First-principles data

- α-quartz SiO2(0001) with a geminal silanol density of 9.7 nm⁻², etch step (*O)2SiCl2 + HCl(g) + H2O(g) → (*O)SiCl3 + *OH + H2O(g) (HCl breaking the Si-O back bond, with H2O as the proton's relay), 1.44 nm² cell: HSE06-D3(BJ)//r2SCAN+rVV10 (remark: r2SCAN+rVV10 missed its lab check on barriers; a lower path may exist; a proton is already shared or passed in the adsorbed state) activation barrier (from the adsorbed state) 2.17 eV